First-principles data

According to TASK, a regular Sn-Al bond with added 2 H near the interface of amorphous Al2O3 on SnO(001) (d_int = 0.7 Å (in SnO, from interface #1)) (remark: one site in one model; one charge is only metastable; the passivant doesn't stay bonded at the defect; the defect moves or rebonds away from this site; the same calculation in HSE06 missed its lab check) has a transition level above valence band of SnO (+2/0) of 0.82 eV.